First-principles data

When the Zn_i defect in diniobium nitride (Nb2N) in P-31m, trigonal is calculated with optB86b-vdW on r²SCAN geometries (remark: not checked against measurements; it pushes an atom of N off its site), the E_sol(Zn) vs. bulk Zn is 4.57 eV.